Simulation summary

formula & case & functional & remark & result \\
\hline
α-cristobalite SiO2(101) with 4.9 single silanols per nm² & C atom (in a molecule with no bond to the surface; bonded to 3 H and C; one of 6 alike) of intact adsorbed W(NtBu)2(NMe2)2, coverage 0.61 per nm² & r²SCAN on r²SCAN+rVV10 geometries & - & ground-state Bader charge of C 0.04 e; Bader atomic charge q(C) in the core-hole final state, hole charge counted -1.08 e; change in adsorbate Bader electron population from the ground state to the core-hole state (overestimates electron transfer) 0.05; spread of initial-state C 1s binding-energy shifts over like sites (maximum minus minimum) 0.38 eV \\
aminated monoclinic HfO2(001), with 3.8 bridging NH2 and 3.8 bridging OH per nm² & C atom (in C5HF6O2; bonded to H and 2 C) of reacted hexafluoroacetylacetone (enol) (split into C5HF6O2 (on Hf) and H (on O)), coverage 0.95 per nm² & r²SCAN on r²SCAN+rVV10 geometries & the surface is metastable, as it has a lower form; other products may be lower & ground-state Bader charge of C 0.00 e; Bader atomic charge q(C) in the core-hole final state, hole charge counted -1.24 e; change in adsorbate Bader electron population from the ground state to the core-hole state (overestimates electron transfer) 0.12 \\